Computed values

A neutral In vacancy (VIn) in trigonal GdPdIn in No. 157 (relative to the pure elements, supercell of 27 atoms) was studied in HSE06 (remark: doubtful: it includes the strain energy of another functional's geometry), where its E_form equals 2.04 eV.
A 2D slab of orthorhombic InSb₃S₆ in No. 36 (thickness of 2 layers) was studied in r2SCAN, where its average electron effective mass equals 0.32 mₑ.
the tetragonal NiAu₃ (110) surface in No. 123 (film thickness 6.1 Å) was studied in EAM (force field), where its γ_surf equals 1.14 J/m2.
rhombohedral MgYLuNi₉ in No. 160 was studied in PBEsol, where its formation energy per atom equals -0.37 eV/atom.
Within HSE06+D3(BJ), triclinic Au₃Te₆BrCl₂ in No. 1 (remark: doubtful: it includes the strain energy of another functional's geometry) is found to have a ΔH_mix relative to AuTe₂Cl (Cm) and AuTe₂Br (Cm) of 1.823 meV per atom.
the rhombohedral CdAlAsSe (11-20) surface in No. 160 (film thickness 8.2 Å) was studied in PBEsol+D3, where its CBM depth below vacuum equals 3.77 eV.
Within r2SCAN, the triclinic RbSbF₃Br (010) surface in No. 2 (film thickness 13.6 Å) is found to have a CBM depth below vacuum of 1.87 eV.
orthorhombic MnIr₅ in No. 65 was studied in PBEsol, where its unit-cell parameter a equals 3.797 Å, its unit cell dimension b equals 11.36 Å, its length of lattice vector c equals 3.795 Å, its mass density equals 20.62 g cm⁻³, its ⟨dNN⟩ equals 2.663 Å and its min. internuclear distance equals 2.662 Å.
Within PBEsol+SOC, the tetragonal UFeAs₂ (100) surface in No. 129 (film thickness 3.9 Å) is found to have a calculated band gap Eg of 0.00 eV.
Within PBEsol+SOC, tetragonal TaMnRh₆ in No. 123 is found to have a net magnetization of 0.37 μB/atom.
A neutral Li vacancy (site 3 of 3) in Li2TaO3 in C2/m (36-atom cell) was studied in mBJ, where its calculated width of the largest electronic gap close to EF equals 3.230 eV and its calculated HOMO-LUMO gap equals 0.062 eV.
Within PBEsol, β-cristobalite silicon(IV) oxide in No. 122 is found to have an elastic stiffness coefficient c44 of 19.69 GPa, a polycrystalline longitudinal sound velocity of 5.227 km s⁻¹, an aggregate shear-wave velocity VS of 3.611 km s⁻¹ and a Debye temperature from elastic wave velocities of 470.9 K. Measurements on SiO2 (amorphous) find a longitudinal speed of sound of 5.96 km/s (typical value for silica optical fibre). Measurements on SiO2 (hexagonal) find a Debye temperature of 602 K (from elastic constants). Measurements on SiO2 (quartz, P3121) find a transverse speed of sound of 3850 m/s (single crystal, 0° Y-cut thickness shear, constant field).